LaNi2Si2 (space group P4/nmm), (100) surface, 6.1 Å film; r²SCAN; density of electronic states g(E) within roughly 0.2 eV on either side of the Fermi level: 0.615 states/eV per atom
NbPtGe (space group Pnma), (010) surface, 9.8 Å film; v2-sregTM; density of electronic states g(E) within roughly 0.2 eV on either side of the Fermi level: 0.721 states/eV per atom
Pt8In (100) (space group I4/mmm, no. 139), thickness t = 8.4 Å; PBEsol; density of electronic states g(E) within roughly 0.2 eV on either side of the Fermi level: 1.285 states/eV per atom
Pd2Ni3 (space group R-3m), (10-11) surface, 6.8 Å film; r²SCAN+rVV10; density of electronic states g(E) within roughly 0.2 eV on either side of the Fermi level: 1.002 states/eV per atom; spin polarisation in the vicinity of the Fermi level: -58.48 %; largest single-site spin moment (m_max): 0.978 μB
Au3Ag6In2, (001) thin film, thickness ≈ 10 Å, indices referred to the ordered cell, Cu substituted for the outermost Ag; HISS (remark: doubtful); density of electronic states g(E) within roughly 0.2 eV on either side of the Fermi level: 0.248 states/eV per atom
Au2GaSb (110) (space group I-42d, no. 122), thickness t = 11.2 Å; LDA; density of electronic states g(E) within roughly 0.2 eV on either side of the Fermi level: 0.386 states/eV per atom
MnAg3Se4 (100) (space group I-42m, no. 121), thickness t = 14.6 Å; r²SCAN; density of electronic states g(E) within roughly 0.2 eV on either side of the Fermi level: 0.450 states/eV per atom; spin polarisation in the vicinity of the Fermi level: 47.27 %; largest single-site spin moment (m_max): 3.537 μB
LaUAs2 (space group P4/mmm, no. 123); PBEsol+SOC; density of electronic states g(E) within roughly 0.2 eV on either side of the Fermi level: 1.639 states/eV per atom; largest single-site spin moment (m_max): 1.839 μB; maximum absolute m_orb over all atomic sites: 3.275 μB
Au2Ag6Sb (010) (space group Immm, no. 71), thickness t = 8.7 Å; HSE06; density of electronic states g(E) within roughly 0.2 eV on either side of the Fermi level: 0.242 states/eV per atom
MgYPdAu (110) (space group F-43m, no. 216), thickness t = 11.9 Å; rMS-RPBEl; density of electronic states g(E) within roughly 0.2 eV on either side of the Fermi level: 0.615 states/eV per atom
SrFeB (100) (space group P4/nmm, no. 129), thickness t = 7.4 Å; HSEsol; density of electronic states g(E) within roughly 0.2 eV on either side of the Fermi level: 0.359 states/eV per atom; spin polarisation in the vicinity of the Fermi level: 24.47 %; largest single-site spin moment (m_max): 2.337 μB
Mn4GeS8, (001) thin film, ≈14-Å-thick layer, indices in the ordered crystal's lattice basis; PBEsol; density of electronic states g(E) within roughly 0.2 eV on either side of the Fermi level: 0.410 states/eV per atom; spin polarisation in the vicinity of the Fermi level: 55.31 %; largest single-site spin moment (m_max): 1.375 μB